With optB88-vdW, we obtain for Re substituting for Pt in PtTe in R-3m (1 in 14) (remark: doubtful: it includes the strain energy of another functional's geometry) a substitutional energy of 2.09 eV.
Calculations on bismuth on the tellurium site in TeO₂ in C2/c (site fraction 1/8) with r2SCAN+rVV10 yield a substitutional energy of 0.72 eV.
Calculations on Ga substituting for Cu in Ca2CuO3 in Immm (1 in 5) with r2SCAN+SOC (remark: doubtful: it includes the strain energy of another functional's geometry) yield a substitutional energy of -0.95 eV.
Calculations on arsenic on the sulfur site (site 1 of 2) in Al₂Ag₂S₃Te in C2 (site fraction 1/12) with r2SCAN yield a substitutional energy of 2.21 eV.